Calculated properties

Calculations on N2H4 adsorbed on Mo(321) precovered with 3.6 N(CH3)2 per nm² (1.11 nm² cell) with RPBE//rev-vdW-DF2 (remark: the same calculation in rev-vdW-DF2 missed its lab check on clean surfaces) yield an E_ads (negative if bound) of 0.02 eV and a change in adsorption energy relative to the clean surface (positive = weaker binding) of 1.15 eV.